Li4Cd [C2/m] was studied in DFT-r2SCAN, where its resistivity times mean free path along worst axis equals 11.2 ×10⁻¹⁶ Ω m².
CoSn4Bi [C2/c] was studied in DFT-r2SCAN, where its resistivity times mean free path along worst axis equals 31.2 ×10⁻¹⁶ Ω m² and its spin polarisation of current equals 30 %.
LaYAg4 [Cmmm] was studied in DFT-r2SCAN, where its resistivity times mean free path along worst axis equals 20.5 ×10⁻¹⁶ Ω m².
Within r2SCAN+rVV10, CaLaY2Bi4 [P2/m] is found to have a resistivity times mean free path along worst axis of 43.6 ×10⁻¹⁶ Ω m².
Ca3Rh2Pt2Ge4 [Immm] was studied in DFT-r2SCAN, where its resistivity times mean free path along worst axis equals 38.6 ×10⁻¹⁶ Ω m².
SrGaZr2N4 [Cmcm] was studied in DFT-r2SCAN, where its resistivity times mean free path along worst axis equals 93.2 ×10⁻¹⁶ Ω m².
Cu2Si [Cmcm] was studied in DFT-r2SCAN, where its resistivity times mean free path along worst axis equals 25.7 ×10⁻¹⁶ Ω m².
BaPdAgAu [R3m] was studied in DFT-r2SCAN, where its resistivity times mean free path along worst axis equals 38.7 ×10⁻¹⁶ Ω m².
Ca3Ga2 [C2/c] was studied in DFT-r2SCAN, where its resistivity times mean free path along worst axis equals 29.8 ×10⁻¹⁶ Ω m².
Within DFT-r2SCAN, Zr4Co2Al5 [P2/m] is found to have a resistivity times mean free path along worst axis of 42.6 ×10⁻¹⁶ Ω m².
La2CoGa10 [I4/mmm] was studied in DFT-r2SCAN, where its resistivity times mean free path along worst axis equals 42.3 ×10⁻¹⁶ Ω m².
Ca3Ni2Cu2As4 [P-3m1] was studied in DFT-r2SCAN, where its resistivity times mean free path along worst axis equals 885 ×10⁻¹⁶ Ω m².
Within DFT-r2SCAN, SrPdCuAs2 [P4/nmm] is found to have a resistivity times mean free path along worst axis of 21.6 ×10⁻¹⁶ Ω m².
Within DFT-r2SCAN, Pd2Zn3 [R-3m] is found to have a resistivity times mean free path along worst axis of 21.7 ×10⁻¹⁶ Ω m².
Within DFT-r2SCAN, Sc3PdN [Cmcm] is found to have a resistivity times mean free path along worst axis of 44.1 ×10⁻¹⁶ Ω m² and a spin polarisation of current of 22 %.
Y2Ta4Zn3N3 [C2/c] was studied in DFT-r2SCAN, where its resistivity times mean free path along worst axis equals 30.2 ×10⁻¹⁶ Ω m².
Within DFT-r2SCAN, Cr4AlB6 MAB phase is found to have a resistivity times mean free path along worst axis of 96.9 ×10⁻¹⁶ Ω m² and a spin polarisation of current of 33 %.
Within DFT-r2SCAN, Y5Ir2Ga [I4/mcm] is found to have a resistivity times mean free path along worst axis of 27.1 ×10⁻¹⁶ Ω m² and a spin polarisation of current of 6 %.
Within DFT-r2SCAN, EuFeOSe [P4/nmm] is found to have a resistivity times mean free path along worst axis of 117 ×10⁻¹⁶ Ω m² and a spin polarisation of current of 100 %.
Co3Rh2Pt2 [C2/m] was studied in DFT-r2SCAN, where its resistivity times mean free path along worst axis equals 9.95 ×10⁻¹⁶ Ω m² and its spin polarisation of current equals 17 %.
Zr4Ga2CN [P-3m1] was studied in DFT-r2SCAN, where its resistivity times mean free path along worst axis equals 30.6 ×10⁻¹⁶ Ω m².
Within DFT-r2SCAN, Ni12RhGe3 [P4/mmm] is found to have a resistivity times mean free path along worst axis of 24.3 ×10⁻¹⁶ Ω m² and a spin polarisation of current of 27 %.
ZrNbAlC [P6_3mc] was studied in DFT-r2SCAN, where its resistivity times mean free path along worst axis equals 20.7 ×10⁻¹⁶ Ω m².
Within r2SCAN+rVV10, AuSb4Te7 [P-3m1] is found to have a resistivity times mean free path along worst axis of 139 ×10⁻¹⁶ Ω m².
Sc2AuGa2 [P4/mbm] was studied in DFT-r2SCAN, where its resistivity times mean free path along worst axis equals 23.6 ×10⁻¹⁶ Ω m².
Ba2Ag3ZnSb4 [P-4m2] was studied in r2SCAN+rVV10, where its resistivity times mean free path along worst axis equals 583 ×10⁻¹⁶ Ω m².
Within DFT-r2SCAN, Ba3Pd2Sn3 [Cmcm] is found to have a resistivity times mean free path along worst axis of 154 ×10⁻¹⁶ Ω m².
ScFe3Si2 [P6/mmm] was studied in DFT-r2SCAN, where its resistivity times mean free path along worst axis equals 66.6 ×10⁻¹⁶ Ω m².
Within DFT-r2SCAN, Ni8Al [I4/mmm] is found to have a resistivity times mean free path along worst axis of 8.15 ×10⁻¹⁶ Ω m² and a spin polarisation of current of 51 %.
Li3CdGa [P21/m] was studied in DFT-r2SCAN, where its resistivity times mean free path along worst axis equals 25.1 ×10⁻¹⁶ Ω m².
Within DFT-r2SCAN, Nd2Zn5Sn [Cmcm] is found to have a resistivity times mean free path along worst axis of 62.6 ×10⁻¹⁶ Ω m².
LaCu2Sb2O4Se2 [I4/mmm] was studied in r2SCAN+rVV10, where its resistivity times mean free path along worst axis equals 414 ×10⁻¹⁶ Ω m².